Simulation summary

MgZn5O6 (No. 65) | r2SCAN | net magnetic moment μ: 0.00 μB/atom
CaCu4P2 (R-3m) | r2SCAN | net magnetic moment μ: 0.00 μB/atom
Li2NiSi (No. 216) | r2SCAN | net magnetic moment μ: 0.00 μB/atom
K2NbO2N (Cmc21) | r²SCAN+rVV10 | net magnetic moment μ: 0.00 μB/atom
CsXeF7 (P213) | r2SCAN | net magnetic moment μ: 0.00 μB/atom
LiPd (Fd-3m) | r2SCAN | net magnetic moment μ: 0.00 μB/atom
ScSn4 (Cmmm) | r2SCAN | net magnetic moment μ: 0.00 μB/atom
CoTi2S4 (No. 227) | PBEsol (remark: the magnetic order is undecided) | net magnetic moment μ: 0.16 μB/atom
Ca13Mg8Te7O42 (No. 8) | r2SCAN | net magnetic moment μ: 0.00 μB/atom
Li3AuN4 (No. 123) | PBE | net magnetic moment μ: 0.00 μB/atom
VOF (Pmn21) | r²SCAN+U | net magnetic moment μ: 0.67 μB/atom
TlCu2S2 (Pnma) | r2SCAN | net magnetic moment μ: 0.00 μB/atom
Nb3Co2B6 (No. 12) | r2SCAN (remark: the magnetic order is undecided) | net magnetic moment μ: 0.00 μB/atom
Ag2SiP2 (No. 72) | r²SCAN+rVV10 | net magnetic moment μ: 0.00 μB/atom
MgAu2O4 (I41/a) | r2SCAN | net magnetic moment μ: 0.00 μB/atom
Re2Os5C (No. 187) | r2SCAN | net magnetic moment μ: 0.00 μB/atom
Sr2NBr (No. 166) | r²SCAN+rVV10 | net magnetic moment μ: 0.00 μB/atom
CaAlBS4 (No. 82) | r2SCAN | net magnetic moment μ: 0.00 μB/atom
Ba7HfSn6O21 (No. 166) | HSE06 | net magnetic moment μ: 0.00 μB/atom
ordered Ba0.5Ca0.5 (No. 221) | r2SCAN | net magnetic moment μ: 0.00 μB/atom
AcTe2 (No. 129) | r²SCAN+rVV10 | net magnetic moment μ: 0.00 μB/atom
LaBiSb (No. 63) | r2SCAN | net magnetic moment μ: 0.00 μB/atom
LiPt2Cd (No. 123) | r2SCAN | net magnetic moment μ: 0.00 μB/atom
Rb2AgAsCl6 (No. 225) | HSE06 | net magnetic moment μ: 0.00 μB/atom